tetragonal Ba-In compound Ba$_{5}$In [P4/mmm] by PBEsol → mean atomic volume 50.8 Å^3/atom
monoclinic Ca$_{2}$IrGaO$_{6}$ (calcium iridium gallium oxide) [C2/m] by PBEsol → R at 589 nm 22.52 %, n(589 nm) 2.294, extinction coefficient at 589 nm 0.996, n(193 nm) 2.083, extinction coefficient at 193 nm 1.070
orthorhombic WSb$_{2}$ (tungsten antimonide) [Pnnm] by r2SCAN → length of lattice vector a 6.470 Å, unit-cell parameter b 7.035 Å, lattice parameter c 3.035 Å, D$_{calc}$ 10.27 g cm⁻³, nearest-neighbor distance averaged over all atoms 2.769 Å, minimum W–neighbor distance d$_{min}$ 2.769 Å
CaSrO4 [C2/m], at 12 GPa by PBEsol → mean atomic volume 11.5 Å^3/atom
trigonal Cs2 La2 Se3 Te1 [P3m1], +1% biaxial strain in the (11-20) plane by HSE06 (remark: doubtful) → effective mass of electrons 0.55 m_0
orthorhombic Hf2 O8 Si1 Ti1 [Cmm2] by mBJ → directional harmonic mean hole mass ⟨1/m$_{h}$*⟩⁻¹ 2.586 m_0
FeMn6Pd [Pmm2] by MACE-MPA-0 (machine-learned potential) → bulk elastic modulus 113 GPa
tetragonal Hf-V-Fe compound Hf$_{3}$VFe$_{4}$ [P4/mmm] by PBEsol → length of lattice vector a 3.031 Å, lattice parameter c 12.16 Å, D$_{calc}$ 12.04 g cm⁻³, nearest-neighbor distance averaged over all atoms 2.605 Å